Simulation summary

At the TASK level, Rb2ZrCl4Br2 (space group I4/m) (remark: doubtful) shows a hole mass (harmonic mean over directions) of 2.760 m_e. According to GGA-PBEsol, YCuS2 (yttrium copper sulfide) (space group P2/m) has a hole mass (harmonic mean over directions) of 0.445 m_e, a shear modulus (Hill average) of 37.28 GPa, a Young's modulus (Hill average) of 95.84 GPa, a Poisson's ratio (Hill average) of 0.286 and a longitudinal speed of sound in a polycrystal of 5.208 km/s. At the r²SCAN+D3(BJ) level, ordered CdBr0.25Cl1.75 (space group Pm) (remark: doubtful) shows a hole mass (harmonic mean over directions) of 1.304 m_e. At the GGA-PBEsol level, LiScTe2 (space group P-3m1) shows a hole mass (harmonic mean over directions) of 0.251 m_e, a shear modulus (Hill average) of 27.54 GPa, a Young's modulus (Hill average) of 66.88 GPa, an elastic constant C11 of 81.68 GPa and an elastic constant C12 of 27.10 GPa. According to TASK, ordered Mg0.25Hg0.25Zn0.5Te (space group P3m1) has a hole mass (harmonic mean over directions) of 0.314 m_e. According to GGA-PBEsol, K3Ca2F7 (space group I4/mmm) (remark: doubtful) has a hole mass (harmonic mean over directions) of 5.590 m_e. According to optB86b-vdW, Ca4Mg4SeSTe6 (space group Pm) has a hole mass (harmonic mean over directions) of 0.400 m_e. According to TASK, Y2Ag2TeSe3 (space group Cm) has a hole mass (harmonic mean over directions) of 0.489 m_e.